First-principles data

With r2SCAN, we obtain for IrPd₇Pt₄ (P-3m1) a nearest neighbours (Ir–Pd) of 2.71 Å, a nearest neighbours (Pd–Pd) of 2.76 Å and a nearest neighbours (Pt–Pt) of 2.76 Å. With r2SCAN, we obtain for Ti₆Ru₅Ga (Immm) a nearest neighbours (Ti–Ru) of 2.64 Å and a nearest neighbours (Ti–Ga) of 2.69 Å. With r2SCAN, we obtain for V₂RuPt₈ (C2/m) a nearest neighbours (V–Pt) of 2.66 Å and a nearest neighbours (Ru–Pt) of 2.75 Å. With r2SCAN+rVV10, we obtain for LaSe₂S (Cmcm) a nearest neighbours (Se–Se) of 2.80 Å and a nearest neighbours (La–S) of 2.90 Å. With r2SCAN, we obtain for Ag₆Se₂S (P4₂/mnm) a nearest neighbours (Ag–S) of 2.42 Å and a nearest neighbours (Ag–Se) of 2.46 Å. Calculations on Li₃LaTe₃ (R-3) with r2SCAN+rVV10 yield a nearest neighbours (Li–Te) of 2.78 Å and a nearest neighbours (La–Te) of 3.21 Å. Calculations on Ca3PtIn3Si2 (P-62m) with r2SCAN yield a nearest neighbours (In–Si) of 2.79 Å, a nearest neighbours (Pt–In) of 2.85 Å and a nearest neighbours (Ca–Pt) of 3.02 Å. Calculations on Ba₂Au (P-3m1) with r2SCAN+rVV10 yield a nearest neighbours (Ba–Au) of 3.25 Å.